DFT results

1. HfC2 (P6/mmm): RPA@r²SCAN E_f 0.80 eV atom⁻¹
2. AlB4N5 (I-4), under an applied pressure of 4 GPa: DFT-PBEsol softest optical mode frequency at q = 0 (negative if unstable) 453.4 cm^-1, direction-averaged lattice contribution to the thermal conductivity at 300 K 200.1 W/m·K, phonon thermal conductivity κ_ph in the plane normal to c at 300 K 200.4 W/m·K, lattice thermal conductivity in the c direction at 300 K 199.5 W/m·K, mean phonon thermal conductivity κ_ph at 300 K, excluding phonon-isotope scattering 216.1 W/m·K